1. tetragonal FrLiMgPo<sub>2</sub> in #119: r2SCAN+rVV10 hole effective mass in the ab plane 1.8 mₑ, hole effective mass along the c axis 1.2 mₑ
2. triclinic C<sub>13</sub>H<sub>18</sub>Cl<sub>2</sub>FeN<sub>4</sub>O in #1: r2SCAN+rVV10 hole effective mass m<sub>h</sub>* at 5° to the [011] axis 33 mₑ
3. CoP3O9 in Pccn: r2SCAN+U m<sub>h</sub>* along b 8.0 mₑ, hole effective mass along the a axis 12 mₑ, hole effective mass along the c axis 13 mₑ
4. hexagonal LaSiO<sub>3</sub>F in #190: r2SCAN meta-GGA hole effective mass in the ab plane 12 mₑ, hole effective mass along the c axis 1.0 mₑ
5. triclinic LiV<sub>4</sub>O<sub>10</sub> in #1: r2SCAN+U m<sub>h</sub>* along b 7.3 mₑ
6. rhombohedral Na<sub>3</sub>Sc<sub>3</sub>TeS<sub>8</sub> in #166: r2SCAN meta-GGA hole effective mass in the ab plane 0.76 mₑ, hole effective mass along the c axis 6.1 mₑ
7. orthorhombic ordered InI<sub>0.25</sub>Cl<sub>0.75</sub> in #65: r2SCAN+rVV10 hole effective mass along the c axis 0.23 mₑ, hole effective mass along the a axis 0.23 mₑ, m<sub>h</sub>* along b 0.47 mₑ
8. orthorhombic RbMgAuTe<sub>2</sub> in #67: r2SCAN+rVV10 m<sub>h</sub>* along b 0.69 mₑ, hole effective mass along the c axis 1.1 mₑ, hole effective mass along the a axis 2.5 mₑ
9. SrGeS2 in Pm: r2SCAN meta-GGA m<sub>h</sub> at 6° to [100] 0.36 mₑ, m<sub>h</sub>* along b 0.53 mₑ, effective hole mass along a direction tilted 6° from the normal to the a–b plane 2.2 mₑ
10. monoclinic CsRb<sub>2</sub>Tl<sub>3</sub>Br<sub>6</sub> in #12: r2SCAN+rVV10 hole effective mass along the c axis 1.5 mₑ, m<sub>h</sub>* along b 1.7 mₑ
11. orthorhombic SrZnOSe in #19: r2SCAN meta-GGA hole effective mass along the a axis 1.2 mₑ, hole effective mass along the c axis 1.6 mₑ, m<sub>h</sub>* along b 2.1 mₑ
12. WMoSe4 in P-3m1: r2SCAN+rVV10 hole effective mass in the ab plane 0.82 mₑ, hole effective mass along the c axis 7.1 mₑ
13. BaNiO2 in Cmcm, #63: r2SCAN+U hole effective mass along the c axis 0.67 mₑ, hole effective mass along the a axis 5.6 mₑ, m<sub>h</sub>* along b 15 mₑ
14. ThPaSbN2 in I4mm: r2SCAN meta-GGA hole effective mass in the ab plane 0.28 mₑ, hole effective mass along the c axis 1.6 mₑ
15. tetragonal Rb<sub>2</sub>BaNp<sub>2</sub>S<sub>7</sub> in #139: r2SCAN+rVV10 hole effective mass in the ab plane 1.0 mₑ
16. triclinic K<sub>2</sub>MnGeCl<sub>6</sub> in #2: r2SCAN+U+rVV10 hole effective mass m<sub>h</sub>* at 26° to the [011] axis 0.86 mₑ, effective hole mass along a direction 3 degrees from the crystallographic b axis 1.5 mₑ, m<sub>h</sub>* (2° from a*) 5.7 mₑ
17. MgTi2O2(PO4)2 in Fdd2: r2SCAN meta-GGA hole effective mass along the c axis 1.5 mₑ, hole effective mass along the a axis 5.9 mₑ
18. C6H14N8O2 in C2/c: r2SCAN+rVV10 m<sub>h</sub>* along b 5.6 mₑ, m<sub>h</sub>* (17° from a*) 13 mₑ, hole mass 17° off the c-axis 20 mₑ
19. trigonal HgZnNiF<sub>6</sub> in #163: r2SCAN+U hole effective mass in the ab plane 7.5 mₑ, hole effective mass along the c axis 7.1 mₑ
20. monoclinic Rb<sub>2</sub>KBiBr<sub>6</sub> in #14: r2SCAN+rVV10 hole mass 4° off the c-axis 5.5 mₑ, m<sub>h</sub>* (4° from a*) 6.0 mₑ, m<sub>h</sub>* along b 8.9 mₑ
21. rhombohedral RbLuS<sub>2</sub> in #166: r2SCAN+rVV10 hole effective mass in the ab plane 0.57 mₑ, hole effective mass along the c axis 4.6 mₑ
22. C12H8Br2N4Ni in Pnnm: r2SCAN+rVV10 hole effective mass along the c axis 0.42 mₑ
23. orthorhombic Rb<sub>2</sub>AgBrCl<sub>3</sub> in #38: r2SCAN+rVV10 hole effective mass along the c axis 2.2 mₑ, m<sub>h</sub>* along b 4.5 mₑ
24. Ag<sub>8</sub>SiSe<sub>6</sub> argyrodite in #31: r2SCAN meta-GGA m<sub>h</sub>* along b 1.2 mₑ, hole effective mass along the c axis 1.5 mₑ, hole effective mass along the a axis 2.2 mₑ